wurtzite-type AlN with gadolinium substituted on 33.3% of the cation sites (film orientation (0001), biaxial strain +1%, one Al32Gd16N48 SQS, switching path: uniform, via layered hexagonal) was studied in LDA (remark: not checked against measurements), where its energy barrier to polarisation reversal, ΔE_b equals 301.3 meV per formula unit and its reaction energy of polarization switching, E_final − E_initial, without dopant rearrangement equals 1.7 meV per formula unit.
The reaction Ru(tmm)(CO)3 → Ru(tmm)(CO)2* + CO (Ru(tmm)(CO)3 = tricarbonyl(trimethylenemethane)ruthenium) at a full inhibitor layer of 1,3-dimethylimidazol-2-ylidene (bound by IMe + H* → C5H9N2*; 0.7 per nm²) on methylated amorphous SiO2 with 2.8 Si-CH3/nm² and 1.4 OH/nm² (model of SiOCH) (10 Pa gas pressure, 1.45 nm² cell) was studied in transition-state theory on ωB97M-V//r2SCAN+rVV10 (remark: not checked against measurements; an unconfirmed saddle; one patch of a glass that a learned potential made; the slab may have a lower form; with estimated vibrations), where its Arrhenius parameter E_a for the rate constant from the adsorbed state at 250 °C equals 1.64 eV, its base-10 logarithm of the unimolecular rate constant from the adsorbed state in s⁻¹ at 250 °C equals -2.7, its log10 of the rate constant of the reverse reaction in s⁻¹ at 250 °C equals 7.0 and its log10 of the probability of reaction per gas-surface collision at 250 °C equals -15.7.
A Zn atom (neighbours O at 1.93, 1.94, 1.98 and 2.06 Å; nearest metal Ga at 3.06 Å; 2.32 Å from the defect) at interstitial H (charge +1; as a hydroxyl; nearest metals Zn at 2.3 Å, Ga at 2.4 Å, Zn at 2.6 Å, Zn at 2.8 Å and Ga at 3.1 Å) in amorphous Ga-Zn oxide (Ga:Zn = 2:1) was studied in r²SCAN (remark: not checked against measurements; a learned potential made the glass; without the cell's charged background, about 0.2 eV higher per unit of positive charge; with the core hole its sign may differ), where its Zn 1s binding energy shift without final-state effects, relative to the Zn average in the defect-free film equals 0.42 eV and its initial-state Zn 1s core-level binding energy shift relative to the same atom in the defect-free structure equals 0.65 eV.
the gas-phase dissociative electron attachment e⁻ + ZnEtBr → ZnEt + Br⁻ was studied in r2SCAN-D4//ωB97X-D3(BJ) (remark: not checked against measurements), where its thermochemical onset at 0 K equals 0.75 eV.
the process e⁻ + Hf(SiH3)Cl3 → HfCl3 + SiH3⁻ (dissociative attachment, gas phase) was studied in PBE0-D3(BJ)//ωB97X-D3(BJ) (remark: not checked against measurements), where its thermochemical onset at 0 K equals 1.30 eV.
Tetrakis(dimethylamido)hafnium adsorbed on a full inhibitor layer of methanethiol (bound by MeSH → CH3S* + ½ H2; 6.1 per nm²), less one molecule per cell, on bare Cu(111) (1.48 nm² cell) was studied in rev-vdW-DF2//r2SCAN+rVV10 (remark: not checked against measurements; the inhibitors move aside, over an unknown barrier), where its non-dissociative adsorption energy (negative if bound) equals -0.33 eV.
the reactant complex of the gas-phase ligand exchange Rh(C2H4)2Cp + Al(CH3)3 → Rh(C2H4)2(CH3) + Al(CH3)2Cp (singlet state) was studied in ωB97M-V//ωB97X-D3(BJ) (remark: not checked against measurements), where its H_rel (298 K, separated reactants as zero) equals -45.5 kJ/mol.
Within HSE06-D3(BJ)//r2SCAN+rVV10, the reaction C4H4N* + H* → pyrrole at a full inhibitor layer of pyrrole (bound by pyrrole + OH* → C4H4N* + H2O; 3.3 per nm²) on a-HfO2 (6.7 OH/nm²) (surface cell area 1.19 nm²) (remark: r2SCAN+rVV10 missed its lab check on layers' densities and losses; one patch of a glass that a learned potential made) is found to have a reaction barrier of 0.59 eV, a ΔE_r (products adsorbed on the surface) of 0.31 eV, a reaction energy ΔE, products fully separated of 1.07 eV and a desorption energy of the gaseous by-product of 0.77 eV.
Within HSE, the point defect Mg_Zr in ZrPbO3 (space group Pbam) (remark: the host's gap is unsure) is found to have an E(0/-2) - E_VBM of 0.51 eV and an E_CBM - E(0/-2) of 3.38 eV.
the aqueous cleavage of the Ga-O bond of Ga(OH)2(H2O)-OIn(OH)2(H2O) (a cluster model of an oxide of In, Ga, Zn or Sn, such as IGZO or ITO) by HF2⁻ (3 further explicit waters, etchant at 1 mol/L, a path on which the metal first binds the new group) was studied in ωB97M-V/C-PCM//B3LYP-D4 (remark: this method missed its lab check; rough, as its top isn't a saddle; the metal has fewer neighbors than in many solids, so may react far more easily than its film; the metal may hold too few waters; ωB97M-V's barriers on metals are below measured ones; forms with a further bridge, which can be much lower, were left out), where its Gibbs free energy barrier at 25 °C (largest rise from the reactants or any preceding minimum) equals 12.5 kJ/mol and its decadic logarithm of the Eyring–Polanyi rate per bond in s⁻¹ at 25 °C with etchant at 1 mol dm⁻³ equals 10.6.
The reaction Hf(NMe2)4 → C8H23HfN4* + H* (by C-H scission; Hf(NMe2)4 = tetrakis(dimethylamido)hafnium) at a full inhibitor layer of butanal (bound by butanal → C4H7O* + ½ H2; 4.0 per nm²), less one molecule per cell, on bare tungsten(110) (10 Pa gas pressure, 1.48 nm² cell) was studied in transition-state theory on optB88-vdW//r2SCAN+rVV10 (remark: not checked against measurements; assumes that the H is carried off; with estimated vibrations), where its log10 of the net rate per site in s⁻¹ at 150 °C, ignoring competing reactions equals -0.9, its log10 of the net rate per site in s⁻¹ at 250 °C, ignoring competing reactions equals -2.0 and its log10 of the net rate per site in s⁻¹ at 350 °C, ignoring competing reactions equals -2.7.
Within LAK with a full core hole on r2SCAN geometries, an O atom (neighbours Ga at 1.87 Å (which has 4 O), Ga at 1.88 Å (4 O), Ga at 2.04 Å (5 O)) in non-crystalline In–Ga–Zn oxide with [In]:[Ga]:[Zn] = 1:3:2 (quenched structure 2, no defects, broadening of 1 eV, energy axis shifted so the ZnO peak matches experiment) (remark: not checked against measurements; a learned potential made the glass) is found to have an O K-edge XAS peak cross-section (1st of 2 peaks) of 1.58 Mb and an O K-edge XAS peak cross-section (peak 2 of 2) of 0.47 Mb.
Within HSE, interstitial N in a stack of amorphous Al2O3 between TaN(001) electrodes with 4.8 extra O per nm² (site: outer electrode plane at interface 1, sheet concentration: 8.0×10¹³/cm²) (remark: one site in one model) is found to have a Bader charge of the N atom of -1.50 e.
The point defect H_Ge in Ge (q = -3, H displaced from the lattice site on relaxation, similar to a vacancy–interstitial complex, without phonon–carrier scattering) was studied in HSE06 (partly with r2SCAN force constants) + T-matrix and Boltzmann transport (remark: the same calculation in r2SCAN missed its lab check on dopants that give free carriers; rough, as its electronic state depends on the k-points; rough, as an atom is too loosely held to be harmonic), where its critical defect concentration for a 10% drop in κ_L at 300 K equals 3.8e+18 cm^-3 and its critical defect concentration for a 50% drop in κ_L at 300 K equals 5.5e+19 cm^-3.
Within r2SCAN+rVV10, H2S/hydroxylated bixbyite Y2O3(111), bridging OH density 3.1 nm⁻² (coverage 0.52 per nm², reacted: split into SH (on Y) and H (on O), 1 S-H bond opened) (remark: not checked against measurements; other products may be lower) is found to have an adsorption energy of the reacted state relative to the gas-phase molecule (negative if exothermic) of -2.05 eV.
Within r2SCAN+rVV10, an MFM capacitor at V = 0 (film: Pca21 Hf0.5Zr0.5O2 (111), both electrodes: Ru (0001)) (6 cation planes thick, ordered alloy, hcp Ru strained to fit the film, abrupt single-domain model, polarization counted from cubic fluorite, with 1/2 O removed for each outermost cation at its top interface, polarized away from the top interface, at the interface that the polarization points toward) (remark: not checked against measurements) is found to have an interlayer spacing between the last cation layer of the film and the first electrode layer of 2.79 angstrom, a buckling Δz of the first electrode plane of 0.15 angstrom, a net charge of the nearer electrode half by Bader partitioning, normalised to interface area of -0.85 e/nm², an average atoms-in-molecules (AIM) charge q(O) of the film's outermost oxygen of -1.27 e and a furthest extent of the film's oxygen beyond its last cation layer towards the electrode of 0.79 angstrom.
Within transition-state theory with Eckart tunneling on PW6B95-D3(BJ)//ωB97X-D3(BJ), Nb(CH3)3Cl2 + AlH3 → NbH(CH3)2Cl2 + AlH2(CH3) (gas-phase ligand exchange) (remark: not checked against measurements; overstated, as the saddle lies below the reactants) is found to have a base-10 logarithm of the limiting high-pressure rate constant k_∞ in cm³ molecule⁻¹ s⁻¹ at 100 °C of -9.4, a base-10 logarithm of the limiting high-pressure rate constant k_∞ in cm³ molecule⁻¹ s⁻¹ at 200 °C of -9.3, a base-10 logarithm of the limiting high-pressure rate constant k_∞ in cm³ molecule⁻¹ s⁻¹ at 300 °C of -9.4 and a base-10 logarithm of the limiting high-pressure rate constant k_∞ in cm³ molecule⁻¹ s⁻¹ at 400 °C of -9.6.
the aqueous cleavage of the P-O bond of PO(OH)2-OPO(OH)2 (a cluster model of phosphosilicate glass) by water (helped by H3PO4) (3 further explicit waters, etchant at 1 mol/L, direct path with no adduct) was studied in LC-ωPBE-D3(BJ)/SMD//B3LYP-D4 (remark: this method missed its lab check; the change with temperature is unreliable), where its decadic logarithm of the Eyring–Polanyi rate per bond in s⁻¹ at 80 °C with etchant at 1 mol dm⁻³ equals -5.9 and its decadic logarithm of the Eyring–Polanyi rate per bond in s⁻¹ at 160 °C with etchant at 1 mol dm⁻³ equals -2.2.
The band of the bend of NH bonded to two Si (2 modes per cell) at the reacting site after the step N-H* + SiH3(NiPr2) → N-SiH3* + HNiPr2 on (0001)-oriented β-Si3N4 with 6.0 NH2 and 6.0 NH surface species per nm² (1.5 nm² surface cell) was studied in GGA-PBEsol (remark: not checked against measurements; the product may have lower forms; rough, from few k-points), where its total in-plane IR intensity per cell (both components added) equals 320 km/mol.
Within r²SCAN, a Zn atom (bonded to 4 O; 3.54 Å from the defect) at interstitial H (charge -1; as H on metal; nearest metals Zn at 1.7 Å, In at 1.8 Å, In at 2.7 Å, Zn at 3.3 Å and In at 3.4 Å) in non-crystalline In–Ga–Zn oxide with [In]:[Ga]:[Zn] = 1:3:6 (remark: not checked against measurements; a learned potential made the glass; usually not the lowest form at this charge; without the cell's charged background, about 0.2 eV higher per unit of positive charge; with the core hole its sign may differ) is found to have a Zn 1s binding energy shift without final-state effects, relative to the Zn average in the defect-free film of -0.21 eV and an initial-state Zn 1s core-level binding energy shift relative to the same atom in the defect-free structure of 0.05 eV.
Within r2SCAN+rVV10, the etch step (*NH)2(*O)SiF + HF(g) + H2O(g) → (*NH)2SiF2 + *OH + H2O(g) (HF breaking the Si-O back bond, with H2O as the proton's relay) on amorphous Si2N2O with 1.7 NH2, 3.4 OH and 3.4 NH per nm² (at the Si that starts bonded to F at 1.59, O at 1.64, N at 1.69 and N at 1.71 Å, whose 1.64 Å bond breaks, 1.18 nm² cell) (remark: its edge-sharing tetrahedra may be unusually reactive; one patch of a glass that a learned potential made; one site of one small amorphous model; the surface is metastable, as it has a lower form) is found to have an E_HOMO of the reacted slab (E_vac = 0, any gas product removed) of -5.83 eV, a position of the slab's lowest empty electronic level after the step and loss of any gaseous product (vacuum level set to zero) of -1.39 eV and a shift in the out-of-plane dipole per cell relative to the pre-step surface (positive toward vacuum, after reaction and loss of any volatile product) of -0.19 e Å.
the gas-phase dissociative electron attachment e⁻ + Zr(NMe2)2(OH)2 → Zr(NMe2)(OH)2 + NMe2⁻ was studied in ωB97M-V//ωB97X-D3(BJ) (remark: not checked against measurements), where its thermochemical onset at 0 K equals 3.20 eV.
A vacancy of O next to a vacancy of O in alpha-Al2O3 (space group R-3c) (charge +1, spin 1/2, about Ci symmetry, nucleus: O with 4 Al at 1.84 to 1.98 Å, 1.84 Å from the atom with the most spin, mean of 2 alike) was studied in r2SCAN on HSE06 geometries, where its C_Q(¹⁷O) equals 2.02 MHz and its net unpaired spin inside the atomic Voronoi polyhedron equals 0.015 electrons.
An In atom (bonded to 5 O at 2.05 to 2.24 Å) in non-crystalline In–Ga–Zn oxide with [In]:[Ga]:[Zn] = 1:1:4 (defect-free, melt-quenched sample 1) was studied in r²SCAN (remark: such values missed their lab check, which had only other elements; a learned potential made the glass), where its ¹¹⁵In quadrupolar coupling constant C_Q equals 327 MHz and its asymmetry η_Q of the quadrupole coupling tensor equals 0.61.
Within ωB97M-V/SMD//B3LYP-D4, the reaction of Si(OSiH3)F2–OSiH3 (model compound for SiO2) with H3PO4 and the H3O⁺ ion that cleaves the Si–O linkage in water (reactants plus 3 explicit H2O, preformed etchant complex conc. 1 M, associative mechanism) (remark: this method missed its lab check) is found to have an electronic energy of the third transition state (Si–O bond breaking) with respect to the separated reactants of -5.0 kJ/mol and an electronic energy of the product complex relative to the isolated reactants of -18.5 kJ/mol.
an anatase TiO2 supercell of 8 formula units with 4 Ti replaced by Al and 2 O vacancies (lowest-energy configuration in the search, zero-stress geometry, symmetry P1, a ≤ b along the parent anatase axes, single-domain crystal at constant strain, 0 K) was studied in LDA (remark: the same calculation in r2SCAN+rVV10 missed its lab check; the anatase cell is probably only metastable; the anatase cell is partly reconstructed), where its smallest eigenvalue of the static dielectric tensor equals 10.6, its middle eigenvalue of the static dielectric tensor equals 15.2 and its maximum static dielectric eigenvalue ε_max equals 18.3.
the MoHCl4···BH2Cl product complex formed by gas-phase ligand exchange between MoCl5 and BH3 (in the doublet electronic state) was studied in ωB97X-V, where its B–Cl distance (bond formed in the reaction) equals 1.78 angstrom and its bond order (Mayer) of the B–Cl bond formed on going from reactants to products equals 1.23.
Within r²SCAN, the intrinsic-type stacking fault on the (111) plane of AlAs (space group F-43m) (at a hole carrier density n_h of 10×10^20 cm^-3) is found to have an excess volume per unit fault area, ΔV/A of 0.03 angstrom.
the aqueous half-reaction [Fe(OH)3(H2O)3] + e⁻ ⇌ [Fe(OH)3(H2O)]⁻ + 2 H2O was studied in LC-ωPBE-D3(BJ)/SMD//B3LYP-D4 with no outer waters and a literature proton hydration energy (remark: the same calculation in ωB97M-V/SMD missed its lab check; the method's mean absolute error on like measurements is 0.44 V), where its standard reduction potential E° versus the standard hydrogen electrode equals 0.11 V.
Within LDA on r2SCAN+rVV10 geometries, a free-standing (0001) film of 4 cation layers cut from hexagonal (P-3m1) La2O3 (indexing cell: 3.9 × 3.9 × 6.1 Å, in-plane lattice: relaxed, reference area: as cut, surfaces: bare) (remark: not checked against measurements) is found to have a surface energy γ (mean of both faces) of 0.84 J/m2, an energy relative to the bulk hexagonal (P-3m1) phase of 351.4 meV per cation and an abs. face-to-face vacuum-level offset of 0.01 eV.
polar orthorhombic (Pca21) Hf0.5Zr0.5O2 with Al on 6.25% of the cation sites and compensating vacancies on 1.56% of the O sites (clamped to the polar phase's (111) plane at 0% biaxial strain, in its own lowest orientation, one quasi-random Hf15Zr15Al2O63 cell) was studied in LDA (remark: not checked against measurements), where its film energy relative to the polar orthorhombic phase (Pca2_1) film equals 0.0 meV per formula unit.
the reaction Al(Me-amd)(CH3)2* → Al(CH3)2* + Me-amd* on Ru(0001) (Me-amd: N,N'-dimethylacetamidinate) was studied in harmonic transition-state theory on optB88-vdW//rev-vdW-DF2 (remark: the same calculation in rev-vdW-DF2 missed its lab check on barriers; a bond is so stretched that an adsorbate may be little more than its pieces), where its log₁₀ of the forward rate constant k_f (s⁻¹) at 200 °C equals 10.4, its log₁₀ of the forward rate constant k_f (s⁻¹) at 300 °C equals 11.0 and its log₁₀ of the forward rate constant k_f (s⁻¹) at 400 °C equals 11.4.